{"compound": "cubic CuNiMn₄Se₈", "space_group": "F4̄3m", "method": "r²SCAN", "4p-projected electron count per Se site in the occupied bands": 4.7, "normalized first moment of the occupied Se 4p projected density of states about EF [eV]": -3.49}
{"compound": "BaAgZnF6", "space_group": "C2", "method": "r²SCAN", "NV (300 K) [cm⁻³]": 6.6e+20, "splitting between the top valence band and the next same-spin band [eV]": 0.67, "ΔE to VB top of opposite spin [eV]": 0.20}
{"compound": "tetragonal La₂Pt₄As₃P", "space_group": "P4̄m2", "method": "r²SCAN", "ρ_calc [g/cm^3]": 11.3}
{"compound": "orthorhombic Ga₂CrPuO₈", "space_group": "Cmmm", "method": "HSE", "computed minimum vertical gap between the valence and conduction bands [eV]": 2.17}
{"compound": "hexagonal Ti₂TaGaC₂", "space_group": "P6₃/mmc", "method": "r²SCAN", "second-order elastic constant C11 [GPa]": 366, "second-order elastic constant C12 [GPa]": 95.2, "second-order elastic constant C13 [GPa]": 110, "second-order elastic constant C33 [GPa]": 305, "second-order elastic constant C44 [GPa]": 139}
{"compound": "MoPd2Pt3", "space_group": "Cmmm", "method": "r²SCAN", "interband part of Im ε(ω) at a photon energy of 0.5 eV": 114, "interband part of Im ε(ω) at a photon energy of 0.75 eV": 83, "interband part of Im ε(ω) at a photon energy of 1 eV": 60, "interband part of Im ε(ω) at a photon energy of 1.25 eV": 51, "interband part of Im ε(ω) at a photon energy of 1.5 eV": 55, "interband part of Im ε(ω) at a photon energy of 2 eV": 45}
{"compound": "orthorhombic BaZn₂P₂", "space_group": "Pnma", "method": "r²SCAN", "effective mass of electrons along the crystallographic b axis [mₑ]": 0.18, "electron effective mass me* along the a direction [mₑ]": 0.76, "electron mass parallel to the c-axis [mₑ]": 0.96}
{"compound": "Hf2Ag3In2", "space_group": "C2/m", "method": "r²SCAN", "shortest Ag–Ag distance [Å]": 2.82, "minimum silver–indium bond distance d_min [Å]": 2.84, "minimum hafnium–silver bond distance d_min [Å]": 2.98}
{"compound": "monoclinic C₁₀H₁₀N₂NiS₈", "space_group": "P2₁/c", "method": "r2SCAN+rVV10", "me* at 8° from c [mₑ]": 1.5, "conduction-band effective mass 8° off the bc-plane normal [mₑ]": 11, "effective mass of electrons along the crystallographic b axis [mₑ]": 19}
{"compound": "monoclinic LaZrTaN₃", "space_group": "P2₁/m", "method": "r²SCAN", "interband ε2 averaged over 800–2500 nm": 18}
{"compound": "tetragonal Pd₆AgAl", "space_group": "P4/mmm", "method": "r²SCAN", "average QTAIM atomic volume of Pd [Å3]": 16.3, "average QTAIM atomic volume of Ag [Å3]": 15.1, "average QTAIM atomic volume of Al [Å3]": 6.8}
{"compound": "tetragonal Sr₂IrAu₃Ga₄", "space_group": "P4̄m2", "method": "r²SCAN", "EFG Vzz (Sr) [×10²¹ V/m²]": 1.03, "EFG asymmetry parameter η at the Sr site": 0.96, "absolute value of eQV_zz/h at the strontium nucleus [MHz]": 7.60, "highest NQR transition frequency for Sr [MHz]": 1.17}